DFT results

## HfZrO4 (Pc), C on O's site next to W on Hf's site, polar orthorhombic phase, Hf and Zr in alternate (001) planes, charge 0, on the O site with 2 Hf at 2.04 to 2.13 Å and 1 Zr at 2.17 Å, atom: W with 1 C at 1.78 Å and 6 O at 2.03 to 2.44 Å, part of the defect
r²SCAN ΔSCF results
remark: such values missed their lab check, which had only other elements
W 4f BE shift referenced to the tungsten-on-hafnium defect with charge +2: -2.90 eV
initial-state contribution to the W 4f core-level shift relative to substitutional W on the Hf site in charge state +2: -2.86 eV
final-state relaxation contribution to the W 4f BE shift (reference: W on the Hf sublattice at charge +2): -0.04 eV